With r2SCAN, we obtain for Ce$_{5}$Ru$_{3}$Al$_{2}$ (No. 146) an electrons per atom (filled shells, Al 3p) of 1.9 and a band centre from the Fermi level (filled shells, Al 3p) of -2.24 eV.

Calculations on C$_{5}$H$_{8}$ClN$_{3}$ (No. 12) with r²SCAN+rVV10 yield an electrons per atom (filled shells, C 2p) of 2.6, a band centre from the valence band top (filled shells, C 2p) of -5.68 eV, an electrons per atom (filled shells, H 1s) of 0.6, a band centre from the valence band top (filled shells, H 1s) of -7.18 eV, an electrons per atom (filled shells, N 2p) of 3.9 and a band centre from the valence band top (filled shells, N 2p) of -6.22 eV.

With r²SCAN+rVV10, we obtain for Na$_{3}$YbBr$_{6}$ (No. 5) an electrons per atom (filled shells, Yb 5d) of 1.9, an electrons per atom (filled shells, Yb 4f) of 13.2, a band centre from the valence band top (filled shells, Yb 4f) of -1.52 eV, an electrons per atom (filled shells, Br 4p) of 5.5 and a band centre from the valence band top (filled shells, Br 4p) of -1.08 eV.

Calculations on Mn6Ga2C (P4/mmm) with r2SCAN yield an electrons per atom (filled shells, Mn 3d) of 5.6, a band centre from the Fermi level (filled shells, Mn 3d) of -2.99 eV, an electrons per atom (filled shells, Ga 4s) of 1.4, a band centre from the Fermi level (filled shells, Ga 4s) of -7.25 eV, an electrons per atom (filled shells, Ga 4p) of 2.8 and a band centre from the Fermi level (filled shells, Ga 4p) of -3.31 eV.

Calculations on Li$_{4}$CaBi$_{2}$ (No. 166) with r2SCAN yield an electrons per atom (filled shells, Bi 6s) of 1.7, a band centre from the valence band top (filled shells, Bi 6s) of -10.34 eV, an electrons per atom (filled shells, Bi 6p) of 4.9 and a band centre from the valence band top (filled shells, Bi 6p) of -1.77 eV.

Calculations on Sr$_{5}$NbN$_{5}$ (No. 57) with r2SCAN yield an electrons per atom (filled shells, Nb 4d) of 3.1, a band centre from the valence band top (filled shells, Nb 4d) of -2.55 eV, an electrons per atom (filled shells, N 2p) of 4.6 and a band centre from the valence band top (filled shells, N 2p) of -1.32 eV.

With r²SCAN+rVV10, we obtain for La$_{4}$Cu$_{3}$Sb$_{8}$ (No. 115) an electrons per atom (filled shells, La 5d) of 2.2, a band centre from the Fermi level (filled shells, La 5d) of -2.54 eV, an electrons per atom (filled shells, La 4f) of 0.2, a band centre from the Fermi level (filled shells, La 4f) of -1.48 eV, an electrons per atom (filled shells, Cu 3d) of 9.7 and a band centre from the Fermi level (filled shells, Cu 3d) of -3.17 eV.

With r²SCAN+U+rVV10, we obtain for Al$_{2}$VCl$_{8}$ (No. 15) an electrons per atom (filled shells, Al 3p) of 1.5, an electrons per atom (filled shells, V 3d) of 3.6, a band centre from the valence band top (filled shells, V 3d) of -0.77 eV, an electrons per atom (filled shells, Cl 3p) of 5.4 and a band centre from the valence band top (filled shells, Cl 3p) of -3.35 eV.

With r2SCAN, we obtain for Bi$_{2}$PdO$_{4}$ (No. 130) an electrons per atom (filled shells, O 2p) of 4.9 and a band centre from the valence band top (filled shells, O 2p) of -4.67 eV.

Calculations on CrFe$_{6}$Ge (No. 123) with r2SCAN yield an electrons per atom (filled shells, Cr 3d) of 5.0, a band centre from the Fermi level (filled shells, Cr 3d) of -3.19 eV, an electrons per atom (filled shells, Fe 3d) of 6.8, a band centre from the Fermi level (filled shells, Fe 3d) of -2.79 eV, an electrons per atom (filled shells, Ge 4s) of 1.5 and a band centre from the Fermi level (filled shells, Ge 4s) of -10.17 eV.

With r²SCAN+rVV10, we obtain for C$_{5}$H$_{7}$BrO$_{2}$ (No. 19) an electrons per atom (filled shells, Br 4p) of 5.1 and a band centre from the valence band top (filled shells, Br 4p) of -1.81 eV.

Calculations on SrUF$_{6}$ (No. 225) with r²SCAN+U yield an electrons per atom (filled shells, U 6d) of 1.1, a band centre from the valence band top (filled shells, U 6d) of -5.55 eV, an electrons per atom (filled shells, U 5f) of 2.6, a band centre from the valence band top (filled shells, U 5f) of -1.27 eV, an electrons per atom (filled shells, F 2p) of 5.5 and a band centre from the valence band top (filled shells, F 2p) of -4.89 eV.

With r2SCAN, we obtain for TiNi14Al (P4/mmm) an electrons per atom (filled shells, Ti 3d) of 3.0, a band centre from the Fermi level (filled shells, Ti 3d) of -2.81 eV, an electrons per atom (filled shells, Ni 3d) of 8.8, a band centre from the Fermi level (filled shells, Ni 3d) of -2.27 eV, an electrons per atom (filled shells, Al 3p) of 2.6 and a band centre from the Fermi level (filled shells, Al 3p) of -4.36 eV.

Calculations on Ti$_{6}$O$_{2}$N (No. 162) with r2SCAN yield an electrons per atom (filled shells, Ti 3d) of 2.8, a band centre from the Fermi level (filled shells, Ti 3d) of -1.71 eV, an electrons per atom (filled shells, O 2p) of 4.9, a band centre from the Fermi level (filled shells, O 2p) of -7.31 eV, an electrons per atom (filled shells, N 2p) of 4.1 and a band centre from the Fermi level (filled shells, N 2p) of -5.23 eV.

Calculations on Ca$_{2}$SiO$_{4}$ (No. 14) with r2SCAN yield an electrons per atom (filled shells, Si 3p) of 0.9, a band centre from the valence band top (filled shells, Si 3p) of -3.31 eV, an electrons per atom (filled shells, O 2p) of 5.3 and a band centre from the valence band top (filled shells, O 2p) of -1.73 eV.

With r²SCAN+U, we obtain for AgNiCl$_{2}$F$_{3}$ (No. 15) an electrons per atom (filled shells, F 2p) of 5.6 and a band centre from the valence band top (filled shells, F 2p) of -2.97 eV.

Calculations on PbThI$_{6}$ (No. 163) with r²SCAN+rVV10 yield an electrons per atom (filled shells, Pb 6s) of 2.0, a band centre from the valence band top (filled shells, Pb 6s) of -7.00 eV, an electrons per atom (filled shells, Pb 6p) of 1.6, an electrons per atom (filled shells, Th 6d) of 2.3, an electrons per atom (filled shells, Th 5f) of 0.6 and a band centre from the valence band top (filled shells, Th 5f) of -0.99 eV.

With r²SCAN+U, we obtain for CaLa$_{2}$VO$_{6}$ (No. 14) an electrons per atom (filled shells, O 2p) of 4.9 and a band centre from the valence band top (filled shells, O 2p) of -3.22 eV.

Calculations on AcOs2Si2 (I4/mmm) with r2SCAN yield an electrons per atom (filled shells, Ac 6d) of 2.2, a band centre from the Fermi level (filled shells, Ac 6d) of -3.33 eV, an electrons per atom (filled shells, Ac 5f) of 0.5, a band centre from the Fermi level (filled shells, Ac 5f) of -3.36 eV, an electrons per atom (filled shells, Os 5d) of 7.2 and a band centre from the Fermi level (filled shells, Os 5d) of -2.63 eV.

With r2SCAN, we obtain for Cu2NiAl (Pmmn) an electrons per atom (filled shells, Cu 3d) of 9.7, a band centre from the Fermi level (filled shells, Cu 3d) of -3.45 eV, an electrons per atom (filled shells, Ni 3d) of 9.0, a band centre from the Fermi level (filled shells, Ni 3d) of -1.78 eV, an electrons per atom (filled shells, Al 3p) of 2.7 and a band centre from the Fermi level (filled shells, Al 3p) of -4.11 eV.

Calculations on La$_{5}$Ga$_{3}$ (No. 140) with r2SCAN yield an electrons per atom (filled shells, La 5d) of 2.1, a band centre from the Fermi level (filled shells, La 5d) of -1.35 eV, an electrons per atom (filled shells, La 4f) of 0.1, a band centre from the Fermi level (filled shells, La 4f) of -0.84 eV, an electrons per atom (filled shells, Ga 4s) of 1.2 and a band centre from the Fermi level (filled shells, Ga 4s) of -5.82 eV.

Calculations on LiNd$_{4}$AgO$_{8}$ (No. 65) with r2SCAN yield an electrons per atom (filled shells, Ag 4d) of 9.0, a band centre from the valence band top (filled shells, Ag 4d) of -4.71 eV, an electrons per atom (filled shells, Nd 5d) of 1.3, a band centre from the valence band top (filled shells, Nd 5d) of -2.05 eV, an electrons per atom (filled shells, O 2p) of 4.9 and a band centre from the valence band top (filled shells, O 2p) of -1.53 eV.

With r2SCAN, we obtain for Sc$_{5}$Ru$_{6}$Sn (No. 65) an electrons per atom (filled shells, Sn 5p) of 2.7 and a band centre from the Fermi level (filled shells, Sn 5p) of -3.57 eV.

With r²SCAN+rVV10, we obtain for Sc$_{5}$Te$_{8}$ (No. 12) an electrons per atom (filled shells, Sc 3d) of 1.7, an electrons per atom (filled shells, Te 5s) of 1.8, a band centre from the Fermi level (filled shells, Te 5s) of -10.45 eV, an electrons per atom (filled shells, Te 5p) of 4.6 and a band centre from the Fermi level (filled shells, Te 5p) of -2.00 eV.

With r2SCAN, we obtain for Zr$_{3}$CoGe$_{2}$ (No. 62) an electrons per atom (filled shells, Ge 4p) of 3.2 and a band centre from the Fermi level (filled shells, Ge 4p) of -2.95 eV.

With r²SCAN+U, we obtain for Cs$_{2}$Pu$_{2}$F$_{7}$ (No. 65) an electrons per atom (filled shells, Cs 5p) of 5.9, a band centre from the Fermi level (filled shells, Cs 5p) of -11.10 eV, an electrons per atom (filled shells, Pu 6d) of 0.8, a band centre from the Fermi level (filled shells, Pu 6d) of -7.89 eV, an electrons per atom (filled shells, Pu 5f) of 5.6 and a band centre from the Fermi level (filled shells, Pu 5f) of -1.48 eV.

With r2SCAN, we obtain for Ti$_{3}$Pt$_{2}$Ga$_{4}$ (No. 12) an electrons per atom (filled shells, Ti 3d) of 2.9, a band centre from the Fermi level (filled shells, Ti 3d) of -1.91 eV, an electrons per atom (filled shells, Pt 5d) of 8.9, a band centre from the Fermi level (filled shells, Pt 5d) of -4.36 eV, an electrons per atom (filled shells, Ga 4s) of 1.1 and a band centre from the Fermi level (filled shells, Ga 4s) of -7.48 eV.

Calculations on MgZrAl (No. 189) with r2SCAN yield an electrons per atom (filled shells, Zr 4d) of 3.4, a band centre from the Fermi level (filled shells, Zr 4d) of -1.48 eV, an electrons per atom (filled shells, Al 3p) of 2.7 and a band centre from the Fermi level (filled shells, Al 3p) of -2.36 eV.

With r2SCAN, we obtain for Ba$_{2}$PdPtIn$_{4}$ (No. 38) an electrons per atom (filled shells, In 5s) of 1.3, a band centre from the Fermi level (filled shells, In 5s) of -5.50 eV, an electrons per atom (filled shells, In 5p) of 2.3 and a band centre from the Fermi level (filled shells, In 5p) of -2.59 eV.

With r2SCAN, we obtain for La$_{6}$Ge$_{2}$Bi (No. 71) an electrons per atom (filled shells, Ge 4p) of 2.8, a band centre from the Fermi level (filled shells, Ge 4p) of -2.11 eV, an electrons per atom (filled shells, Bi 6s) of 1.6, a band centre from the Fermi level (filled shells, Bi 6s) of -10.97 eV, an electrons per atom (filled shells, Bi 6p) of 3.6 and a band centre from the Fermi level (filled shells, Bi 6p) of -2.60 eV.

With r2SCAN, we obtain for NbWMo (No. 156) an electrons per atom (filled shells, Nb 4d) of 4.2, a band centre from the Fermi level (filled shells, Nb 4d) of -2.30 eV, an electrons per atom (filled shells, W 5d) of 4.9, a band centre from the Fermi level (filled shells, W 5d) of -2.47 eV, an electrons per atom (filled shells, Mo 4d) of 5.2 and a band centre from the Fermi level (filled shells, Mo 4d) of -2.47 eV.

With r²SCAN+U+rVV10, we obtain for RbBiCrCl$_{6}$ (No. 5) an electrons per atom (filled shells, Rb 4p) of 6.0, a band centre from the valence band top (filled shells, Rb 4p) of -10.49 eV, an electrons per atom (filled shells, Bi 6s) of 2.0, a band centre from the valence band top (filled shells, Bi 6s) of -10.47 eV, an electrons per atom (filled shells, Bi 6p) of 1.8 and an electrons per atom (filled shells, Cr 3d) of 4.6.